Calculated properties

| crystal | space group | system | method | density of states within about 0.2 eV of the Fermi energy [states/eV per atom] |
|---|---|---|---|---|
| TaSn$_2$S$_3$Se$_3$ | P3m1, no. 156 | at a pressure of 1 GPa | LDA | 0.227 |